Computed values

Within r2SCAN meta-GGA, Ge on Ti's site in amorphous Ti42Si8N50 (mean over sites) (remark: not checked against measurements; a learned potential made the glass) is found to have a substitution energy relative to bulk Ge and bulk Ti of 3.97 eV.
Within r2SCAN+rVV10 on rescaled rev-vdW-DF2 geometries, Ga in place of one Ni atom 1.4 Å below the Al-terminated NiAl(100) surface (remark: the same calculation in rev-vdW-DF2 missed its lab check on pure metals; the clean slab may be magnetic; run without spin, though it may be magnetic; metastable, as the impurity lies over 1 eV lower away from the site) is found to have a ΔE for host + GaH3(g) → host with Ga replacing one Ni + 3/2 H2(g) + Ni(s, ferromagnetic) of 0.40 eV.
amorphous Ni50Zr50 with one Ni atom replaced by Si (arithmetic mean over sites) was studied in RPBE on r2SCAN geometries (remark: not checked against measurements; a learned potential made the glass; only 2 sites gave a value), where its substitution energy relative to bulk Si and bulk Ni equals -0.63 eV.
Within rev-vdW-DF2, substitutional Sb at the Si site 1.6 Å below the Ni/Si-terminated NiSi(010) surface (indexed with b < a < c) (remark: this method missed its lab check on pure metals; metastable, as a structure with a displaced host atom lies lower) is found to have an E_form(Sb_Si) with respect to SbH3(g) − 3/2 H2(g) and solid Si of -0.04 eV and an E_seg (vs. equivalent site 5.0 Å deep, negative when this site is preferred) of -0.11 eV.
Mn in place of one Mo atom 5.2 Å below the Mo(111) surface was studied in RPBE on rescaled rev-vdW-DF2 geometries (remark: the same calculation in rev-vdW-DF2 missed its lab check on pure metals), where its E_sub (vs. free Mn atom and solid Mo) equals -2.65 eV.
Within RPBE on rescaled rev-vdW-DF2 geometries, a substitutional Rh atom in the top layer of Ru(10-11) (remark: the same calculation in rev-vdW-DF2 missed its lab check on pure metals) is found to have a substitutional formation energy E_form (Rh supplied by solid rhodium, Ru removed to solid ruthenium) of -0.44 eV and an E_seg (vs. equivalent site 4.4 Å deep, negative when this site is preferred) of -0.42 eV.
Within BEEF-vdW on rescaled rev-vdW-DF2 geometries, a single Pd_Si substitution in the top atomic plane of the Si-terminated (011) surface of MnP-type RhSi (indexed with b < a < c) (remark: the same calculation in rev-vdW-DF2 missed its lab check on pure metals) is found to have a substitutional formation energy E_form (Pd supplied by solid palladium, Si removed to solid silicon) of 1.53 eV and an E_seg (vs. equivalent site 4.2 Å deep, negative when this site is preferred) of -1.38 eV.
Within rev-vdW-DF2, substitutional Pt at the Ti site 3.8 Å below the Si/Ti-terminated Ti5Si3(0001) surface (remark: this method missed its lab check on pure metals) is found to have a substitutional formation energy E_form (Pt supplied by solid platinum, Ti removed to solid titanium) of 0.09 eV.
Nb_Ir in IrSi(011) (Si-terminated, site depth 3.5 Å) (indexed with b < a < c) was studied in r2SCAN+rVV10 on rescaled rev-vdW-DF2 geometries (remark: the same calculation in rev-vdW-DF2 missed its lab check on pure metals), where its substitutional formation energy E_form (Nb supplied by solid niobium, Ir removed to solid iridium) equals 0.75 eV.
amorphous Ru50Ti50 with one Ru atom replaced by Nb (arithmetic mean over sites) was studied in r2SCAN meta-GGA (remark: not checked against measurements; a learned potential made the glass), where its substitution energy relative to bulk Nb and bulk Ru equals 0.76 eV.
Within BEEF-vdW on rescaled rev-vdW-DF2 geometries, Nb in place of one Al atom in the top plane of the Al/Ru-terminated RuAl(110) surface (remark: the same calculation in rev-vdW-DF2 missed its lab check on pure metals) is found to have a substitutional formation energy E_form (Nb supplied by solid niobium, Al removed to solid aluminum) of 0.20 eV and an E_seg (vs. equivalent site 4.2 Å deep, negative when this site is preferred) of 0.31 eV.
Within RPBE on rescaled rev-vdW-DF2 geometries, Sc in place of one Si atom 5.4 Å below the Sc-terminated ScSi(010) surface (axes c < a < b) (remark: the same calculation in rev-vdW-DF2 missed its lab check on pure metals; run without spin, though it may be magnetic) is found to have a substitutional formation energy E_form (Sc supplied by solid scandium, Si removed to solid silicon) of 3.11 eV.
amorphous Ru50Zr50 with one Zr atom replaced by La (arithmetic mean over sites) was studied in r2SCAN meta-GGA (remark: not checked against measurements; a learned potential made the glass; only 1 site gave a value), where its substitution energy relative to bulk La and bulk Zr equals 1.18 eV.
Within BEEF-vdW on rescaled rev-vdW-DF2 geometries, Pt in place of one Si atom 2.3 Å below the Mo/Si-terminated tetragonal MoSi2(110) surface (remark: the same calculation in rev-vdW-DF2 missed its lab check on pure metals) is found to have a substitutional formation energy E_form (Pt supplied by solid platinum, Si removed to solid silicon) of 2.08 eV and an E_seg (vs. equivalent site 4.5 Å deep, negative when this site is preferred) of -0.28 eV.
Within BEEF-vdW on rescaled rev-vdW-DF2 geometries, Si/Ti-terminated C54-TiSi2(131) with one Ti atom at 4.6 Å depth replaced by Hf (indexed with a < b < c) (remark: the same calculation in rev-vdW-DF2 missed its lab check on pure metals) is found to have a substitutional formation energy E_form (Hf supplied by solid hafnium, Ti removed to solid titanium) of 0.38 eV.
Within r2SCAN+rVV10 on rescaled rev-vdW-DF2 geometries, Pd substituting for one Al atom at a depth of 1.1 Å in Al-terminated Al3Ta(110) (remark: the same calculation in rev-vdW-DF2 missed its lab check on pure metals) is found to have a substitutional formation energy E_form (Pd supplied by solid palladium, Al removed to solid aluminum) of 0.02 eV and an E_seg (vs. equivalent site 4.0 Å deep, negative when this site is preferred) of -0.55 eV.